* B20 ruthenium monosilicide, Si-site Sn: DD-RSH-CAM (remark: this charge state isn't settled) nearest-neighbour Sn–Ru distance, charge state -2 2.54 Å, Sn dopant offset from the lattice site at q = -2 0.01 Å